Computed values

With GFN1-xTB (tight binding), we obtain for MoNbSe$_{2}$S$_{2}$ (space group P3m1) (P3m1 chemical order, 20% hetero-pairs) an electronic DOS in a window of about ±0.4 eV centered on the Fermi energy of 0.547 states/eV per atom and an energy measured from that of the P3m1 ordering with an unlike-pair fraction of 40% of -10.36 meV per atom.